Within DFT (r2SCAN), distorted perovskite SrHfS<sub>3</sub> is found to have an ε<sub>inf</sub> of 6.39, an ionic permittivity of 14.4, a refractive index of 2.53, a linear birefringence of 0.238, a R (below E<sub>g</sub>) of 0.188 and an electronic contribution to the polarizability of 17.5 Å³ per formula unit.

CsAuS (Cmcm) was studied in hybrid DFT (HSE06), where its ε<sub>inf</sub> equals 4.11, its refractive index equals 2.03, its linear birefringence equals 0.413, its R (below E<sub>g</sub>) equals 0.115 and its electronic contribution to the polarizability equals 11.7 Å³ per formula unit.

K2NaGaAs2 (Ibam) was studied in r²SCAN and r²SCAN+rVV10, where its ε<sub>inf</sub> equals 6.46, its ionic permittivity equals 5.01, its refractive index equals 2.54, its linear birefringence equals 0.427, its R (below E<sub>g</sub>) equals 0.189 and its electronic contribution to the polarizability equals 24.8 Å³ per formula unit.

SrNiPdO<sub>4</sub> (Imma) was studied in hybrid DFT (HSE06), where its ε<sub>inf</sub> equals 5.14, its refractive index equals 2.27, its linear birefringence equals 0.465, its R (below E<sub>g</sub>) equals 0.150 and its electronic contribution to the polarizability equals 12.6 Å³ per formula unit.

Within hybrid DFT (HSE06), Ru<sub>2</sub>ZrSi (Fm-3m) is found to have an ε<sub>inf</sub> of 21.2, a refractive index of 4.61, a linear birefringence of 0.000, a R (below E<sub>g</sub>) of 0.414 and an electronic contribution to the polarizability of 12.2 Å³ per formula unit.

NH4CdBr3 (Pnma) was studied in r²SCAN and r²SCAN+rVV10 (remark: has imaginary modes), where its ε<sub>inf</sub> equals 3.48, its refractive index equals 1.86, its linear birefringence equals 0.086, its R (below E<sub>g</sub>) equals 0.091, its electronic contribution to the polarizability equals 16.4 Å³ per formula unit and its highest infrared-active longitudinal optical mode frequency equals 3443 cm-1.

Eu<sub>7</sub>Cl<sub>2</sub>F<sub>12</sub> (P-6) was studied in r²SCAN and HSE06, where its ε<sub>inf</sub> equals 2.79, its ionic permittivity equals 6.81, its refractive index equals 1.67, its linear birefringence equals 0.009, its R (below E<sub>g</sub>) equals 0.063 and its electronic contribution to the polarizability equals 30.0 Å³ per formula unit.

GdPS (Pnma) was studied in r²SCAN and PBEsol, where its ε<sub>inf</sub> equals 12.9, its ionic permittivity equals 7.07, its refractive index equals 3.59, its linear birefringence equals 0.335, its R (below E<sub>g</sub>) equals 0.319 and its electronic contribution to the polarizability equals 11.8 Å³ per formula unit.

Within r²SCAN and HSE06, scottyite (BaCu<sub>2</sub>Si<sub>2</sub>O<sub>7</sub>) is found to have an ε<sub>inf</sub> of 3.15, an ionic permittivity of 5.41, a refractive index of 1.78, a linear birefringence of 0.074, a R (below E<sub>g</sub>) of 0.078 and an electronic contribution to the polarizability of 15.6 Å³ per formula unit.

V2O3(SeO4)2 (C2/c) was studied in DFT (r2SCAN), where its ε<sub>inf</sub> equals 4.10, its ionic permittivity equals 8.69, its refractive index equals 2.02, its linear birefringence equals 0.297, its R (below E<sub>g</sub>) equals 0.115 and its electronic contribution to the polarizability equals 23.7 Å³ per formula unit.

Within hybrid DFT (HSE06), CsMoP<sub>2</sub>O<sub>7</sub> (P2<sub>1</sub>/c) is found to have an ε<sub>inf</sub> of 2.81, a refractive index of 1.68, a linear birefringence of 0.020, a R (below E<sub>g</sub>) of 0.064 and an electronic contribution to the polarizability of 15.0 Å³ per formula unit.

CaBiS<sub>2</sub>F (P4/nmm) was studied in r²SCAN and r²SCAN+rVV10, where its ε<sub>inf</sub> equals 11.1, its ionic permittivity equals 112, its refractive index equals 3.33, its linear birefringence equals 1.497, its R (below E<sub>g</sub>) equals 0.290 and its electronic contribution to the polarizability equals 19.5 Å³ per formula unit.